[PBE] BaSrZr2O6 (P4/mmm): a-axis length = 4.205 Å, c-axis lattice parameter = 8.410 Å, density ρ = 5.621 g/cm³, mean nearest-neighbour distance = 2.267 Å
[PBEsol] GaInO6Sc2 (R3, rhombohedral), -2.4% uniaxial deformation along [11-20]: a-axis length = 5.282 Å, c-axis lattice parameter = 14.29 Å, density ρ = 5.442 g/cm³, mean nearest-neighbour distance = 2.005 Å, minimum first-shell coordination distance d_min of In = 2.110 Å, longest In–X distance (X = first-shell neighbor) = 2.294 Å